## C2H5* + O* → C2H4* + OH* on Cu(111)
rev-vdW-DF2 results
remark: not checked against measurements
reaction energy relative to isolated adsorbed species, without coadsorbate interactions: -0.46 eV

## Co(0001): cyclo[C(CH2CH3)CH2CH2CH2CH2]* → cyclo[C(CH2CH3)CH2CH2CH2CH]* + H*
RPBE//rev-vdW-DF2 results
remark: not checked against measurements
reaction energy relative to isolated adsorbed species, without coadsorbate interactions: -0.45 eV

## CH3CO(ads) → CH2CO(ads) + H(ads) on the Ni(111) surface
RPBE//rev-vdW-DF2 results
remark: not checked against measurements
reaction energy relative to isolated adsorbed species, without coadsorbate interactions: 0.43 eV

## (111) surface of aluminum carrying 3.6 Cl per nm² on the terrace, etch step *AlCl + *Cl → AlCl2(g) (the Al is an adatom, and takes Cl from the terrace), 1.10 nm² cell
rev-vdW-DF2//r2SCAN+rVV10 results
remark: not checked against measurements; another form of the site takes a further ligand with no barrier; other bonds change too; the open-shell product is less sure
energy change of reaction through to fully separated products: 1.60 eV

## C2H5(ads) → CH3CH(ads) + H(ads) on the Mo(110) surface
optB88-vdW//rev-vdW-DF2 results
remark: not checked against measurements
reaction energy relative to isolated adsorbed species, without coadsorbate interactions: -0.32 eV

## CHOH* ⟶ COH* + H* at the Si-terminated (011) facet of RhSi (MnP structure type, lattice constants b < a < c)
optB88-vdW//rev-vdW-DF2 results
remark: not checked against measurements
reaction energy relative to isolated adsorbed species, without coadsorbate interactions: 0.73 eV

## clean (0001) facet of Ru, reaction Ru(PhEt)(Et-chd) → Ru(PhEt)* + Et-chd* (Ru(PhEt)(Et-chd) = (1-ethyl-1,4-cyclohexadiene)(ethylbenzene)ruthenium) at a full inhibitor layer of (dimethylamino)trimethylsilane (bound by SiMe3(NMe2) → SiC5H14N* + ½ H2; 1.9 per nm²), 1.57 nm² cell
r2SCAN+rVV10 results
remark: not checked against measurements; a spectator ligand has slipped on or left its metal; the inhibitors move aside, over an unknown barrier
ΔE_rxn (separated reactants → adsorbed products): -0.53 eV

## fluorinated α-Al2O3 (0001) surface with an F coverage of 15.3 nm⁻², ligand transfer F* + Zn(CH3)2 → CH3* + ZnF(CH3), which hands CH3 to a top Al atom (originally bonded to 3 O and 3 F), 1.37 nm² cell
rev-vdW-DF2//r2SCAN+rVV10 results
remark: not checked against measurements; a surface atom is also pulled from its site; the product has a lower form
reaction energy at infinite separation of both reactants and products: 2.74 eV
reaction energy of the product desorption step: 1.60 eV